Formula; System; Functional; Remark; Result
monoclinic HfO2(010) between TiN(001) electrodes; "N atom (bonded to 6 Ti at 2.08 to 2.20 Å; 3.0 Å from the defect's centre; 2.1 Å into the electrode from the electrode's outer plane) at an N vacancy (4.2 Å into the electrode from the electrode's outer plane) in a stack"; PBEsol ΔSCF on r2SCAN geometries; "atoms' shifts narrowly missed their lab check; one small model of the interface; the stack has a lower, rebuilt form"; "core-level N 1s binding energy (from the Fermi level, calibrated to one measured line) 397.41 eV; core-level N 1s binding-energy shift (relative to the mean line inside the electrode without the defect) 0.15 eV; initial-state part of the N 1s shift (relative to the mean line inside the electrode without the defect) 0.10 eV; final-state (screening) part of the N 1s shift (relative to the mean line inside the electrode without the defect) 0.05 eV"
1 ML H(fcc)/Ru(0001); N atom (bonded to 2 C and Al) of intact adsorbed Al(NMe2)3, areal coverage of 0.99 per square nanometer; RPBE ΔSCF on r2SCAN+rVV10 geometries; "its lab check passed, but had no case like this; a bond of the surface opens; the hole is probably overscreened in this small cell"; core-level N 1s binding energy (from the Fermi level, calibrated to one measured line) 397.33 eV
TiN(111)/o-Hf0.5Zr0.5O2/TiN(111) capacitor with 5.6 excess O atoms/nm²; "N atom (bonded to 5 Ti at 2.01 to 2.17 Å and 1 La at 2.37 Å; bonded to the added La; 1.2 Å into the electrode from the electrode's outer plane that the polarization points towards) at La on Ti's site (0.3 Å outside the electrode's outer plane that the polarization points towards) in a stack"; LAK ΔSCF on r2SCAN geometries; "atoms' shifts narrowly missed their lab check; one small model of the interface; the oxide has a head-to-head domain wall"; "core-level N 1s binding energy (from the Fermi level, calibrated to one measured line) 396.92 eV; core-level N 1s binding-energy shift (relative to the mean line inside the electrode without the defect) 0.02 eV"
hydroxylated wz-ZnO(0001) (5.6 μ-OH nm⁻²); "N atom (bonded to 2 H and N, and to Zn of the surface; donating an H bond to O; one of 2 alike) of intact adsorbed N2H4, areal coverage of 0.92 per square nanometer"; PBEsol ΔSCF on r2SCAN+rVV10 geometries; "the slab has an unscreened polarization field; the slab's own field lowers the top's lines by roughly 0.2 eV against the substrate's; a bond of the surface opens"; core-level N 1s binding energy (from the vacuum level of the adsorbate-free surface, calibrated to one measured line) 404.19 eV
bare, unpassivated (10-10) AlN; "surface N atom (bonded to 4 Al; 0.1 Å below the adsorbate-free surface's top heavy atom) beside intact adsorbed W(CO)6, areal coverage of 1.08 per square nanometer"; HSE06 ΔSCF on r2SCAN+rVV10 geometries; "its lab check passed, but had no case like this; at best metastable, as a reacted form is lower; a bond of the surface opens"; "core-level N 1s binding energy (from the vacuum level of the adsorbate-free surface, calibrated to one measured line) 401.08 eV; core-level N 1s binding-energy shift (relative to the substrate's own line) -0.04 eV"
pristine (10-10) facet of β-phase Si3N4; "N atom (in C6H17HfN3; bonded to 2 C and Hf, and to Si of the surface) of reacted Hf(NMe2)4 (split into C6H17HfN3 (on N and Si), H (on N) and C2H6N (on Si)), areal coverage of 0.76 per square nanometer"; r2SCAN ΔSCF on r2SCAN+rVV10 geometries; "its lab check passed, but had no case like this; other products may be lower"; "core-level N 1s binding energy (from the vacuum level of the adsorbate-free surface, calibrated to one measured line) 405.78 eV; core-level N 1s binding-energy shift (relative to the substrate's own line) 2.26 eV; initial-state part of the N 1s shift (relative to the substrate's own line) 2.05 eV; final-state (screening) part of the N 1s shift (relative to the substrate's own line) 0.21 eV"
clean Cu(111) surface; "N atom (bonded to 2 C and W, and to Cu of the surface; one of 2 alike) of intact adsorbed W(NtBu)2(NMe2)2, areal coverage of 0.67 per square nanometer"; PBEsol ΔSCF on r2SCAN+rVV10 geometries; its lab check passed, but had no case like this; core-level N 1s binding energy (from the Fermi level, calibrated to one measured line) 398.82 eV
fluorinated monoclinic HfO2(-111), with 18.3 F per nm²; N atom (bonded to 2 C and Si) of intact adsorbed SiH3(NiPr2), coverage 0.76 per nm²; HSE06 ΔSCF on r2SCAN+rVV10 geometries; "its lab check passed, but had no case like this; the surface is metastable, as it has a lower form; a bond of the surface opens"; core-level N 1s binding energy (from the vacuum level of the adsorbate-free surface, calibrated to one measured line) 403.89 eV
uncovered, distorted (100) face of TaN in its cubic phase; N atom (bonded to 2 C and Hf) of intact adsorbed Hf(NMe2)4, areal coverage of 0.65 per square nanometer; PBEsol ΔSCF on r2SCAN+rVV10 geometries; "its lab check passed, but had no case like this; the thin slab distorts; the surface is metastable, as it has a lower form; the slab is probably too thin, so it may be 0.4 eV off; the hole is probably overscreened in this small cell; a charge-transfer final state, so the main line may lie higher"; "core-level N 1s binding energy (from the Fermi level, calibrated to one measured line) 399.18 eV; core-level N 1s binding-energy shift (relative to the substrate's own line) 0.55 eV"
amorphous InGaZn4O7 with an amorphous HfO2 overlayer; "added N atom (bonded to 1 H at 1.02 Å, 2 Ga at 1.90 to 1.91 Å and 1 Zn at 2.00 Å; 6.7 Å into the amorphous InGaZn4O7 from the interface) at N on O's site with added H (charge 0; 6.8 Å into the amorphous InGaZn4O7 from the interface) in a stack"; r2SCAN ΔSCF on HSE06 geometries; "atoms' shifts narrowly missed their lab check; one small model of the interface"; core-level N 1s binding energy (from the valence band maximum of amorphous InGaZn4O7, calibrated to one measured line) 396.12 eV
amorphous Ta2O5 between TiN(001) electrodes; "N atom (bonded to 5 Ti at 2.07 to 2.14 Å; in the electrode's outer plane) in a stack"; LAK ΔSCF on r2SCAN geometries; "atoms' shifts narrowly missed their lab check; one small model of the interface"; "core-level N 1s binding energy (from the Fermi level, calibrated to one measured line) 396.53 eV; core-level N 1s binding-energy shift (relative to the mean line inside the electrode) -0.57 eV"
bare GaN(10-10); "surface N atom (bonded to 3 Ga, and to Al of the adsorbate; 0.1 Å above the adsorbate-free surface's top heavy atom) beside reacted AlMe2(OiPr) (split into C4H10AlO (on Ga and N) and CH3 (on Ga)), coverage 1.01 per nm²"; HSE06 ΔSCF on r2SCAN+rVV10 geometries; "its lab check passed, but had no case like this; other products may be lower"; "core-level N 1s binding energy (from the vacuum level of the adsorbate-free surface, calibrated to one measured line) 402.00 eV; core-level N 1s binding-energy shift (relative to the substrate's own line) 0.21 eV"